{"formula": "the reaction Si3H8* → SiH3SiH2SiH2* + H* on Si-terminated MnP-type RhSi(011) (axes b < a < c) precovered with 8.8 Cl per nm²", "case": "1.58 nm² cell", "xc": "rev-vdW-DF2", "remark": "this method missed its lab check on clean surfaces' barriers; the barrier may be too low, as DFT didn't follow the whole path", "transition-state energy relative to the adsorbed reactant [eV]": 0.03, "reverse activation energy relative to the separately adsorbed products [eV]": 1.54, "transition-state energy relative to the gas-phase reactant [eV]": -0.66}
{"formula": "2H-MoTe₂ (P63/mmc) substitutionally doped with tantalum to 5.4×10²⁰ cm⁻³ (4.17% of the molybdenum sites)", "case": "bulk layered crystal, periodic array of neutral dopants, at the undoped r2SCAN+rVV10 lattice, no spin-orbit coupling", "xc": "LAK on r²SCAN+rVV10 geometries", "remark": "not checked against measurements; the sampled k-points may miss some valleys", "hole Fermi energy measured down from the top of the valence band [eV]": 0.097, "conduction band edge energy measured from the Fermi level [eV]": 1.021}
{"formula": "aqueous Si–N hydrolysis (cluster: Si(CH₃)(OH)₂-NHSiH₃, model for: SiCN, reagent: H2O, assisting species: NH₃)", "case": "3 further explicit waters, etchant at 1 mol/L, associative path", "xc": "r²SCAN-D4/SMD//B3LYP-D4", "remark": "this method missed its lab check; ωB97M-V's Si-N barriers are far below those from measured etch rates", "Gibbs free energy barrier at 25 °C (largest rise from the reactants or any preceding minimum) [kJ/mol]": 65.5, "decadic logarithm of the Eyring–Polanyi rate per bond in s⁻¹ at 25 °C with etchant at 1 mol dm⁻³": 1.3}
{"formula": "acid-hydrolytic rupture of the Si–N linkage of Si(OH)₃-NHSiH₃ (a molecular model of silicon nitride) by H₃O⁺ in aqueous media", "case": "no further explicit waters, etchant at 1 mol/L, associative path", "xc": "PBE0-D3(BJ)/SMD//B3LYP-D4", "remark": "this method missed its lab check; with so few waters the barrier may be far off; ωB97M-V's Si-N barriers are far below those from measured etch rates", "Gibbs free energy barrier at 25 °C (largest rise from the reactants or any preceding minimum) [kJ/mol]": 60.3, "decadic logarithm of the Eyring–Polanyi rate per bond in s⁻¹ at 25 °C with etchant at 1 mol dm⁻³": 2.2}
{"formula": "one H substituting for O in amorphous Ga-Sn-Zn oxide (Ga:Sn:Zn = 1:2:4)", "case": "mean over sites, Fermi level at the conduction band minimum, against ½O2 and ½H2", "xc": "HISS", "remark": "a learned potential made the glass; not checked against measurements", "formation energy in charge state +1 [eV]": 3.71}
{"formula": "Sb_Si at the coincidence-site-lattice interface between Si-terminated NiSi₂(111) and Ti-terminated TiN(111)", "case": "one solute atom per 0.88 nm², matched at 7:12 surface cells, rotated by 10.9°, TiN strained by -2.8% and -2.8%", "xc": "RPBE", "remark": "the same calculation in r2SCAN missed its lab check; an idealized interface, with no sites tried inside the TiN; the conductor would break within itself first", "Rice-Wang change in work of separation per solute atom, solute on the TiN fracture surface (negative if embrittling) [eV]": -2.23}
{"formula": "amorphous oxide of In and Zn in the atomic ratio 1:3", "case": "O atom (bonded to 1 In and 4 Zn at 1.99 to 2.31 Å), defect-free, quenched sample 7", "xc": "HSE06 on r²SCAN geometries", "remark": "such values missed their lab check; a learned potential made the glass", "¹⁷O quadrupolar coupling constant C_Q [MHz]": 2.06}
{"formula": "bare AlN(10-10)", "case": "band of the Al-N stretch of N bonded to Al and two C (one mode per cell) at the reacting site after the step Hf(NMe2)4 → Hf(NMe2)3* + NMe2*, 0.9 nm² cell", "xc": "r²SCAN+rVV10", "remark": "the product may have lower forms; less sure, as it couples to atoms that were held", "harmonic normal-mode frequency [cm⁻¹]": 604}
{"formula": "amorphous oxide of In and Ga in the atomic ratio 1:5", "case": "O atom (bonded to 1 In and 3 Ga; 3.86 Å from the defect) at an O vacancy holding two H (charge +2; as one H on metal and a hydroxyl; the missing O was bonded to 3 Ga; nearest metals Ga at 1.8 Å, Ga at 2.1 Å, Ga at 2.1 Å, Ga at 3.1 Å and Ga at 3.6 Å)", "xc": "r²SCAN", "remark": "not checked against measurements; a learned potential made the glass; without the cell's charged background, about 0.2 eV higher per unit of positive charge; with the core hole its sign may differ", "initial-state O 1s core-level binding energy shift relative to the O average in the defect-free film [eV]": 0.72, "O 1s BE shift (initial state only, same atom, defective minus pristine) [eV]": 0.30}
{"formula": "low-cristobalite SiO₂ (101) facet terminated by single silanols at 4.9/nm²", "case": "surface O atom (bonded to H and Si, and to Al of the adsorbate; 0.2 Å above the adsorbate-free surface's top heavy atom) beside intact adsorbed Al(tBu)3, coverage 0.61 per nm²", "xc": "r²SCAN+rVV10", "r(O-H) [Å]": 0.98, "r(O-Si) [Å]": 1.66, "surface–adsorbate O–Al bond length [Å]": 2.03}
{"formula": "bare Al(111)", "case": "F atom (bonded to C; one of 6 alike) of intact adsorbed hexafluoroacetylacetone (enol), coverage 0.91 per nm²", "xc": "r²SCAN on r²SCAN+rVV10 geometries", "remark": "the hole is probably overscreened in this small cell", "Q_Bader of F (final state, incl. core-hole charge) [e]": 0.04, "Bader electrons gained by the adsorbate upon core-hole creation (overestimates the charge transfer)": 0.40}
{"formula": "a-InGaZnO (In:Ga:Zn = 1:3:6)", "case": "O atom (bonded to 1 Ga and 3 Zn; 3.55 Å from the defect) at an O vacancy (charge +2; the missing O was bonded to 2 Ga and 2 Zn; nearest metals Zn at 2.1 Å, Ga at 2.5 Å, Zn at 2.5 Å, Ga at 3.3 Å and Ga at 3.3 Å)", "xc": "HSE06 on r²SCAN geometries", "remark": "such values missed their lab check; a learned potential made the glass; includes a lasting rearrangement of the glass", "¹⁷O quadrupolar coupling constant C_Q [MHz]": -3.13}
{"formula": "fluorinated monoclinic HfO₂(-111) with a surface F density of 18.3 × 10¹⁴ cm⁻²", "case": "surface Hf atom (bonded to 4 O and 4 F; 2.4 Å below the adsorbate-free surface's top heavy atom) beside reacted AlHMe2 (split into CH3Al (on F) and CH4 (with no bond to the surface)), coverage 0.76 per nm²", "xc": "HSE06 ΔSCF on r²SCAN+rVV10 geometries", "remark": "its lab check passed, but had no case like this; the surface is metastable, as it has a lower form; other products may be lower; less sure, as electrons probably drifted into a level that the hole pulls down; less sure for a transition metal in a compound", "Hf 4f7/2 core-level shift with respect to the substrate line [eV]": -1.00}
{"formula": "bilayer of WSiGeN4 (N-Si-N-W-N-Ge-N from the bottom) on WSiGeN4 (N-Ge-N-W-N-Si-N from the bottom) in AbBcBbA AcCbCcA stacking", "case": "sites lettered from the bottom, anions in capitals", "xc": "HSE06-D3(BJ) on r²SCAN+rVV10 geometries", "remark": "not checked against measurements; sensitive to the layer spacing, which this method didn't relax", "ΔE relative to AbBcBbA BaAcAaB stacking [meV per unit cell]": 137.16}
{"formula": "Ir", "sg": "Fm-3m", "case": "cleavage through a sheet of Ca on Ir sites in the (111) plane, 3.91 Ca per nm² or 1 per 4 primitive cells of the plane, neutral cell, cut between atomic planes 2.22 Å apart", "xc": "r²SCAN+rVV10 on r²SCAN geometries", "remark": "the same calculation in r2SCAN missed its lab check", "change in relaxed work of separation per Ca atom (bulk-to-surface segregation energy, negative if embrittling) [eV]": -2.22, "relative change in relaxed work of separation with respect to the pure crystal [%]": -23.5}
{"formula": "monoclinic InGaZnO₄", "sg": "P2/m", "case": "Rh_Ga, Ga and Zn ordered in rows, charge 0, spin 1, about Cs symmetry, nucleus: Rh with 5 O at 2.01 to 2.05 Å, part of the defect and with the most spin", "xc": "r²SCAN on HSE06 geometries", "N↑ − N↓ in the atom's Voronoi cell [electrons]": 1.427}
{"formula": "diamond-cubic Ge", "sg": "Fd-3m", "case": "Tc_Ge, net spin 1 μB at charge 0 and 0 μB at charge -1", "xc": "HISS + one-dimensional multiphonon theory with HSE06 coupling", "remark": "from an extrapolated curve; other routes probably dominate; such values missed their lab check badly, and real capture can be far faster", "direct NMP hole capture cross section, 300 K, charge state -1 [cm²]": 5.3e-23}
{"formula": "interstitial hydrogen near the SiO₂/Si(110) heterointerface", "case": "3.0 Å into the amorphous SiO2 from interface 2, bonded to 1 O at charge +1, bonded to 1 Si at charge -1, Fermi level at the VBM of Si, against H2 molecules", "xc": "HISS", "remark": "one site in one model; its rebonding leaves an atom further out short of a bond; the H stays a proton, with its electrons on the stack's own atoms; not checked against measurements", "defect formation energy in charge state 0 [eV]": 1.96}
{"formula": "cuprite Cu₂O", "case": "Cl_O-Hᵢ complex, charge 0, C1 symmetry", "xc": "PBEsol at r²SCAN's lattice", "remark": "the structure may be metastable in r2SCAN; may depend on the cell's size and k-points", "mean separation of the defect's hydrogen atom from 2 neighbouring copper atoms [Å]": 1.592}
{"formula": "ZrN", "sg": "Fm-3m", "case": "free-standing 2.29 nm thick (100) film, 10 atomic layers, 300 K, current along [001]", "xc": "PBEsol on rescaled r²SCAN geometries", "remark": "not checked against measurements", "ballistic conductance normalised to width [G₀/nm]": 29.1, "ballistic Landauer conductance per cross-sectional area G/A [×10¹⁵ S/m²]": 0.991, "ballistic conductance per unit area normalised by its bulk value": 0.937, "conductivity relative to bulk at the same constant relaxation time": 0.843}
{"formula": "AlAs (F-43m) with Be replacing 1.56% of the Al atoms (3.4×10²⁰ cm⁻³)", "case": "periodic array of neutral dopants, at the undoped r2SCAN lattice, no spin-orbit coupling", "xc": "TASK on r²SCAN geometries", "remark": "not checked against measurements", "free-hole-to-acceptor ratio p/NA": 1}
{"formula": "Rh(acac)(CO)₂* → Rh(CO)₂* + acac* on Rh(211)/CH₃ (5.6 CH₃ per nm²)", "case": "1.78 nm² cell, acac: acetylacetonate", "xc": "rev-vdW-DF2", "transition-state Rh–O bond length for the bond being broken [Å]": 2.97, "ν‡ (magnitude of the imaginary frequency, fixed slab) [cm⁻¹]": 73, "Q_ads^TS (Bader, net) [e]": -0.88, "zero-point energy correction to the forward activation energy [eV]": -0.02}
{"formula": "a free-standing (10-10) film of 6 cation layers cut from wurtzite (P63mc) AlN", "case": "3×2 cell, bare, doped with 1 La for Al per 92 Å² cell, dopants in the second cation layer", "xc": "PBEsol on r²SCAN+rVV10 geometries", "remark": "the same calculation in r2SCAN+rVV10 missed its lab check", "energy change on moving La from the middle of the film to the given site (negative if favorable) [eV per La]": -0.720}
{"formula": "Ru(EtCp)2 adsorbed on amorphous Al2O3 with 7.2 F per nm²", "case": "coverage 0.45 per nm², intact", "xc": "RPBE-D3//r²SCAN+rVV10", "remark": "not checked against measurements; one small patch, and a learned potential made the glass; the surface is metastable, as it has a lower form", "E_slab+ads − E_slab − E_ads,free [eV]": -1.22}
{"formula": "wurtzite GaN", "case": "Irᵢ, charge +2, spin 1/2, about Cs symmetry, nucleus: Ga with 4 N at 1.92 to 1.96 Å, 5.45 Å from the atom with the most spin", "xc": "DD-PBE0 on HSE06 geometries", "remark": "this charge is never the stable one; the isotropic part lacks core polarization", "Fermi contact term for ⁶⁹Ga [MHz]": 4.91, "axial hyperfine coupling constant b of ⁶⁹Ga (with A∥ = a + 2b) [MHz]": 2.10}
{"formula": "bare monoclinic WO3(001)", "case": "ordered monolayer of the thiol C6HF5S (R-SH → RS* + H*, R = pentafluorophenyl, H* on a surface anion), 1.84 molecules per nm², 1 per cell", "xc": "r²SCAN+rVV10 on rev-vdW-DF2 geometries", "remark": "not checked against measurements; protons moved, so the layer isn't quite the equation's product", "reaction energy per molecule relative to the uncoated surface and gas-phase molecules (negative = favorable) [eV]": -1.05}
{"formula": "non-crystalline HfSiO₄", "case": "reaction Si-O + H2S → Si-SH + H-O of one molecule with one Si-O bond, at one 1.61 Å bond picked for a low transition state and for a low product, with the attacked Si bonded to 4 O, and the leaving O to 1 Si and 1 Hf at an angle of 137° to the bond", "xc": "transition-state theory on r²SCAN+rVV10", "remark": "not checked against measurements; a learned potential made the glass; other bonds change too; may be several orders of magnitude too high; the search is unsure in glasses with a metal; the highest of 2 saddles; includes the molecule's move from another atom, where it may react more easily; the attacked bond doesn't fully break; a higher saddle may lie on the way; no tunnelling or back reaction", "log10(k/s⁻¹) at 25 °C, with the molecule already next to the bond": 3.8}
{"formula": "a regular C-C bond near the interface of SiO2 on the polar faces of 4H-SiC (model 4)", "case": "1.1 Å into the 4H-SiC from interface 1, the Si face, (0001), of 4H-SiC against SiO2, at a site bonded to 1 C + 3 Si", "xc": "HSE06", "remark": "one site in one model", "shortest distance across the site, C-C (charge state -1) [Å]": 2.59}
{"formula": "Si₀.₅Ge₀.₅(100) in which the dimer Si carries OH and the dimer Ge carries H, alternating sides along the row", "case": "band of the Si-O stretch of OH bonded to Si (mixed with the bend of OH bonded to Si; motion of the slab's own bonds; the higher in wavenumber of 2 such; 3 modes per cell) at the reacting site before the step O-H* + HfCl4 → O-HfCl3* + HCl, 1.2 nm² cell", "xc": "PBEsol", "remark": "one random arrangement of the alloy", "intensity-weighted mean harmonic frequency [cm⁻¹]": 857}
{"formula": "single H₂ molecule on an intact free-standing monolayer of trigonal-prismatic (1H) WS₂", "xc": "r²SCAN+rVV10", "remark": "r2SCAN+rVV10 missed its lab check on the few such cases measured; bonds of the sheet break open; one such state, which may not be the lowest", "relative energy of the dissociated chemisorbed state (free-gas reference) [eV]": 2.95}
{"formula": "B1 MgO", "case": "Pt interstitial migration, path: the lowest for long-range travel, charge +2", "xc": "r²SCAN", "remark": "not checked against measurements", "lowest eigenvalue of the saddle-point elastic dipole tensor relative to the orientation-averaged ground state (positive for lattice expansion) [eV]": -10.1, "intermediate principal value of the saddle-point elastic dipole tensor relative to the orientation-averaged ground state (positive = expansive) [eV]": 2.5, "ΔP_max, largest principal elastic dipole of the transition state after subtracting the orientation-averaged ground-state dipole (positive for dilatation of the crystal) [eV]": 4.8}
{"formula": "the aqueous oxidation of the Ge-Ge bond of GeH2(OH)-GeH3 (a cluster model of germanium) by ClO⁻", "case": "3 further explicit waters, etchant at 1 mol/L, multistep oxidation", "xc": "PBE0-D3(BJ)/SMD//B3LYP-D4", "remark": "this method missed its lab check; no saddle was found, so a constrained structure stands in for it; in ωB97M-V/SMD it lies below a neighboring minimum, so is no barrier from that side", "first transition-state free energy referenced to the reactants at infinite separation (germanium–oxygen bond formation, 25 °C) [kJ/mol]": 32.7}